crystal	case	method	remark	impurity segregation energy at its preferred segregation site, relative to its preferred site in bulk molybdenum (negative if bound) [eV]
Cl solute at the Σ9 (221)[1-10] STGB in bcc Mo	1.12 solute atoms per nm²	r2SCAN	this method missed its lab check	-2.37